Simulation summary

With DFT-r2SCAN, we obtain for an C atom in an interstitial site of the asymmetric 86° (8 $\bar{9}$ 1 5)/(4 $\bar{3}$ $\bar{1}$ $\bar{1}$5) GB in hcp Ru (number 71 of 84 candidate sites, most stable first, ranked by a machine-learned force field, solute areal density 0.97 nm⁻²) (remark: not checked against measurements) a solute energy relative to that at its most favourable site in bulk Ru (negative values indicate a segregation tendency) of -0.36 eV.